DFT results

crystal; space group; system; functional; remark; result; experiment
C3 Ge1 Si4; Amm2; gallium at the silicon position (Ga_{Si}) (next to 4 C), 1 in 16; PBEsol; -; "lattice constant a 3.172 Å; lattice constant b 6.703 Å; lattice parameter c 9.535 Å; average nearest-neighbor distance at the 4-coordinate dopant site 2.145 Å; lattice volume change on a per-atom basis 1.233 %"; -
W-Mo compound WMo₂; Fmmm; (010) surface, 11.1 Å film; PBEsol; -; surface formation energy 3.28 J/m^2; -
calcium nitride bromide; R3̄m; neutral missing calcium atom (v_{Ca}), under +2.25% of biaxial strain in the (0001) plane (on the ordered crystal's own axes), 28-atom cell, from the pure elements; PBE+D4; doubtful: it includes the strain energy of another functional's geometry; ΔEf 5.00 eV; -
LaIn2Ga4; Cmm2; -; revPBE; doubtful: it includes the strain energy of another functional's geometry; formation energy from the elements -0.28 eV atom⁻¹; -
In₂GaN₃ (indium gallium nitride); Cmc2₁; -; PET-OMat-S (machine-learned potential); -; volume per atom 14.5 Å³/atom; -
CuIn2S4; Fd-3m; -; PBE; doubtful; density of states N(E) averaged over approximately EF ± 0.4 eV 0.533 states/eV per atom; -
Pt3SSe5; R3; Bi substituting for Se (site 2 of 3), 20% Bi; PBE; -; density of states N(E) averaged over approximately EF ± 0.4 eV 0.301 states/eV per atom; -
C1 Ge1 Si2; P3m1; (112̄0) surface, 5.1 Å film; PBE; -; density of states N(E) averaged over approximately EF ± 0.2 eV 0.449 states/eV per atom; -
TiWN (titanium tungsten nitride); P3m1; tantalum at the tungsten position (Ta_{W}), 1 in 9; PBEsol; -; "lattice constant a 2.982 Å; lattice parameter c 4.671 Å; average nearest-neighbor distance at the 3-coordinate dopant site 2.120 Å; lattice volume change on a per-atom basis 0.571 %"; -
Si1 Sn1; Imm2; neutral missing silicon atom (v_{Si}) (site 1 of 3), 30-atom cell, Si-rich; PET-MAD-S 1.6 (machine-learned potential); -; ΔEf 2.11 eV; -
N4 Si2 Sn1; P2₁/m; -; PBEsol; without LO-TO splitting; highest phonon wavenumber at q = 0 (without LO–TO splitting) 1010 1/cm; -
C5 Ge3 Si8; P4̄; -; PBEsol; -; "lattice constant a 4.823 Å; lattice parameter c 9.428 Å"; -
InGaTe₂ (indium gallium telluride); I4/mcm; tin at the gallium position (Sn_{Ga}), 1 in 8; HSE06; doubtful; total spin moment per cell 1 μB; -
Ge1 Si1; R3̄m; -; PBE; -; calculated band gap 0.48 eV; Si0.5Ge0.5 (alloy, amorphous): optical gap 1.43 eV (film, hydrogenated a-Si,Ge:H, about 50 at.% Ge, magnetron sputtered, Tauc plot)
silicon dioxide; Pna2₁; (010) surface, 7.1 Å film; HSE06@PBE; -; electron affinity 3.85 eV; SiO2 (amorphous): electron affinity 0.9 eV (298 K)
Fe-Co-Ni compound Fe₂Co₂Ni; C2/m; (001) surface, 16.4 Å film; vdW-DF-C09; -; "density of states N(E) averaged over approximately EF ± 0.2 eV 1.074 states/eV per atom; spin polarization P close to the Fermi level -66.63 %; largest on-site spin moment 3.017 μB"; -